Q: What does HSE06 on r2SCAN+rVV10 geometries give for bilayer SnS$_2$ stacked AbC AcB with one layer rotated in plane by 180° (under a vertical pressure of 1 GPa, sites lettered from the bottom, anions in capitals) (remark: not checked against measurements)?
A: The mean electrostatic potential at the upper layer's atoms minus the lower's is 10.9 mV.

Task: estimate the rev-vdW-DF2 with spin-orbit coupling result for a bilayer of α-In2Se3 (fourfold side up) on α-In2Se3 (fourfold side down) in AbBcA BaCcB stacking (at +1% biaxial strain, sites lettered from the bottom, anions in capitals) (remark: not checked against measurements).
Answer: mean electrostatic potential at the upper layer's atoms minus the lower's 34.5 mV

Task: estimate the HSE06 on r2SCAN+rVV10 geometries result for bilayer PtSe$_2$ stacked AbC AcB with one layer rotated in plane by 180° (at +2% biaxial strain, sites lettered from the bottom, anions in capitals) (remark: not checked against measurements).
Answer: mean electrostatic potential at the upper layer's atoms minus the lower's 81.0 mV

Task: estimate the rev-vdW-DF2 with spin-orbit coupling result for bilayer HfSe$_2$ stacked AbC AcB with one layer rotated in plane by 180° (under a vertical pressure of 8 GPa, sites lettered from the bottom, anions in capitals) (remark: not checked against measurements).
Answer: mean electrostatic potential at the upper layer's atoms minus the lower's 70.4 mV

Task: estimate the rev-vdW-DF2 with spin-orbit coupling result for parallel-stacked bilayer GaSe in the AbbA BccB configuration (sites lettered from the bottom, anions in capitals) (remark: not checked against measurements).
Answer: mean electrostatic potential at the upper layer's atoms minus the lower's -25.5 mV

Q: What does rev-vdW-DF2 with spin-orbit coupling give for an antiparallel bilayer of ZrSe2 in AbC AcB stacking (under a vertical pressure of 2 GPa, sites lettered from the bottom, anions in capitals) (remark: not checked against measurements)?
A: The mean electrostatic potential at the upper layer's atoms minus the lower's is 84.5 mV.

Q: What does rev-vdW-DF2 with spin-orbit coupling give for an antiparallel bilayer of HfS2 in AbC AcB stacking (under a vertical pressure of 1 GPa, sites lettered from the bottom, anions in capitals) (remark: not checked against measurements)?
A: The mean electrostatic potential at the upper layer's atoms minus the lower's is 39.5 mV.

Q: What does HSE06 on r2SCAN+rVV10 geometries give for an Ab Bc-stacked BN bilayer at 0° twist (under a vertical pressure of 4 GPa, sites lettered from the bottom, anions in capitals) (remark: not checked against measurements)?
A: The mean electrostatic potential at the upper layer's atoms minus the lower's is 200.1 mV.

Task: estimate the HSE06 on r2SCAN+rVV10 geometries result for bilayer PtS$_2$ stacked AbC AcB with one layer rotated in plane by 180° (at +4% biaxial strain, sites lettered from the bottom, anions in capitals) (remark: not checked against measurements).
Answer: mean electrostatic potential at the upper layer's atoms minus the lower's 92.1 mV

Q: What does rev-vdW-DF2 with spin-orbit coupling give for parallel-stacked bilayer InSe in the AbbA BccB configuration (under a vertical pressure of 1 GPa, sites lettered from the bottom, anions in capitals) (remark: not checked against measurements)?
A: The mean electrostatic potential at the upper layer's atoms minus the lower's is -13.1 mV.

Task: estimate the rev-vdW-DF2 with spin-orbit coupling result for an antiparallel bilayer of SnSe2 in AbC AcB stacking (under a vertical pressure of 8 GPa, sites lettered from the bottom, anions in capitals) (remark: not checked against measurements).
Answer: mean electrostatic potential at the upper layer's atoms minus the lower's 80.9 mV